Calculated properties

According to LAK on r²SCAN geometries, an In atom (bonded to 6 O; 2.76 Å from the defect) at interstitial H (charge -1; as a hydroxyl; nearest metals Zn at 2.4 Å, Zn at 2.6 Å, Ga at 2.7 Å, In at 2.8 Å and In at 2.8 Å) in amorphous multicomponent oxide with In, Ga and Zn cations in a mole ratio of 4:2:3 (remark: such values missed their lab check, which had only other elements; a learned potential made the glass; metals trap two of the electrons, and in HSE06 such forms are almost never as stable as charge +1) has a ¹¹⁵In NMR quadrupolar coupling parameter C_Q of -97 MHz. At the scalar-relativistic LDA level, an isolated neutral F–K atom pair (lowest state identified, atoms colliding head-on, vs. initial relative kinetic energy) (remark: not checked against measurements) shows a r_min(E = 1000 eV) of 0.3647 Å and a r_min(E = 3000 eV) of 0.2239 Å. At the r²SCAN+rVV10 level, polar orthorhombic (Pca21) ZrO2 with Bi on 6.25% of the cation sites and compensating vacancies on 1.56% of the O sites (stress-free, one quasi-random Zr30Bi2O63 cell, lowest unconstrained path found for polarization reversal in 32 formula units) shows a VTS per cation of 34.50 Å^3 and a calculated E_gap (at the transition state) of 3.28 eV. According to HSE06 on r²SCAN geometries, InGaZnO4 (R3m) with Tl on 25% of the Ga sites (3.1×10²¹ cm⁻³) (crystal with Ga and Zn in separate layers, periodic array of neutral dopants, at the undoped r2SCAN lattice, no spin-orbit coupling) (remark: not checked against measurements) has a v_doped/v_undoped (conduction band velocity, supercell folding corrected, at the filling level for one electron per dopant) of 0.90, a Bloch spectral weight of the unfolded CB where EF would lie if each dopant donated one electron of 74 %, a thallium admixture in the conduction band at the level reached if each dopant gave one electron of 25 % and a site-projected conduction-band weight (replaced atom, before doping, at the level reached with one electron per dopant) of 4.3 %.